DFT results

Ir3O5 in Pmma / DFT (r2SCAN) / calculated bandgap 0.00 eV
V2O5 in Pnma / r²SCAN+rVV10 / calculated bandgap 2.33 eV; vs measured: V2O5 (Pmmn): band gap 2.2 eV
TaAl₂O₅ in P1, no. 1 / DFT (r2SCAN) / calculated bandgap 1.49 eV
Cr₃Fe₅Ni₃CuO₁₆ in Cm, no. 8 / DFT (r2SCAN) / calculated bandgap 0.76 eV
Ga2GeSb in I-42d / hybrid DFT (HSE06) / calculated bandgap 0.00 eV
TiSc₂Si in P4₂/n, no. 86 / DFT (r2SCAN) / calculated bandgap 0.00 eV
Mn₄MgTe₅ in I4/mmm, no. 139 / hybrid DFT (HSE06) / calculated bandgap 0.74 eV
CoSb₂Te₅ in P1̄, no. 2 / r²SCAN+rVV10 / calculated bandgap 0.00 eV
ScKr₂F₇ in P4mm, no. 99 / hybrid DFT (HSE06) / calculated bandgap 4.56 eV
SnTl₄S₃ in P2₁/c, no. 14 / r²SCAN+rVV10 / calculated bandgap 0.94 eV
GaMoSc₂ in Fm3̄m, no. 225 / DFT (r2SCAN) / calculated bandgap 0.00 eV
Ni₂BaCl₆ in P1̄, no. 2 / r²SCAN+U / calculated bandgap 3.20 eV
CsBaSi2NH6F22 in P1 / GW (G0W0@r²SCAN) / calculated bandgap 10.76 eV
ZnTiN2 in Pmc21 / hybrid DFT (HSE06) / calculated bandgap 3.07 eV
VCaC in C2/m, no. 12 / DFT (r2SCAN) / calculated bandgap 0.00 eV
IrSrBa₂O₆ in C2/m, no. 12 / hybrid DFT (HSE06) / calculated bandgap 1.92 eV